First-principles data

When O adatom layer on the (111) face of iridium (1.03 nm² cell) is calculated with rev-vdW-DF2 (remark: the surface itself rearranges), the work function (15.5 per nm²) is 6.68 eV and the mean Bader charge per adsorbate (15.5 per nm²) is -0.71 e.
When Cu(111) with an adatom (1.37 nm² cell) is calculated with r2SCAN+rVV10, the work function is 4.63 eV.
We ran rev-vdW-DF2//r2SCAN+rVV10 on a rearranged form of bare C54-TiSi2(001), after adsorbing 15.3 Cl per nm² (1.57 nm² cell) (remark: a rebuilt layer, which a real surface needn't reach) and found that its work function is 5.72 eV and its change in work function from the unmodified surface is 1.13 eV.
We ran r2SCAN on a freestanding 1.14 nm thick membrane with (100) surface orientation, made of Rh (rhodium metal) [Fm-3m] (6 atomic layers, with 6.9 F atoms/nm² adsorbed in an ordered layer on the top face) (remark: this method missed its lab check on elements' work functions) and found that its work function (mean of the top and bottom faces) is 5.81 eV.